First-principles data

Fe₆Co₃Pt₄Ni₃ (space group Cmmm), Al incorporated on the Fe sublattice (Al(Fe)) (next to 2 Co, 4 Fe, 2 Ni and 4 Pt), 1-in-12 replacement
functional: r2SCAN meta-GGA
a: 7.281 angstrom
cell length b: 7.449 angstrom
unit-cell parameter c: 7.415 angstrom
average distance from the impurity site to the 12 nearest atoms: 2.659 angstrom
relative change in volume per atom: 0.217 %